Simulation summary

Crystal; Functional; Remark; Harmonic-oscillator adsorption free energy at 10 Pa, 200 °C [eV]; Harmonic-oscillator adsorption free energy at 10 Pa, 300 °C [eV]; Harmonic-oscillator adsorption free energy at 10 Pa, 400 °C [eV]
Al(CH3CH(CH2)CH3)2Cl adsorbed on the Al-terminated Ni2Al3(10-11) surface; rev-vdW-DF2; this method missed its lab check on binding energies; -0.59; -0.30; -0.01
CpH adsorbed on Al/Cu-terminated η2-CuAl(001) (axes b < c < a); r2SCAN+rVV10//rev-vdW-DF2; the same calculation in rev-vdW-DF2 missed its lab check on binding energies; -0.36; -0.08; 0.20
adsorbed Al(N(CH3)2)F2 on the mixed Al–Ru-terminated (110) facet of RuAl; rev-vdW-DF2; this method missed its lab check on binding energies; -0.92; -0.63; -0.35